DFT results

r²SCAN+rVV10 predicts that WCl6 adsorbed on hydroxylated monoclinic HfO2(-111), with 2.3 terminal OH and 2.3 bridging OH per nm² (coverage 0.76 per nm², intact) (remark: at best metastable, as a reacted form is lower in r2SCAN+rVV10; a bond of the surface opens) has a shortest bond from adsorbate Cl to surface Hf of 2.58 Å, a shortest bond from adsorbate W to surface O of 1.85 Å, a shortest hydrogen bond (O-H···Cl, from the surface's H to the acceptor) of 2.33 Å and a largest change in W-Cl bond length on adsorption of 0.293 Å.